DFT results

[PBE+D4] silver hydrogen difluoride (10-10) surface (R-3m), 7.8 Å thick: VBM depth below vacuum = 6.20 eV
[HSE03] Ge2Si (100) surface (I-4m2), 8.0 Å thick hydrogen-passivated film: VBM depth below vacuum = 4.85 eV
[DFT-r2SCAN] hexagonal diamond elemental tin (10-10) surface (P63/mmc), 8.0 Å thick hydrogen-passivated film: VBM depth below vacuum = 4.70 eV
[HSE06@PBE] SnGe2O6 (001) surface (C2/c), 10.6 Å thick: VBM depth below vacuum = 8.58 eV